DFT results

At the r2SCAN0 level, triclinic ScGaAl₆N₈ (space group P1, No. 1) (remark: doubtful: it includes the strain energy of another functional's geometry) shows a mixing energy relative to GaAl₃N₄ and ScAl₃N₄ in the Cm structure of 5.244 meV/atom.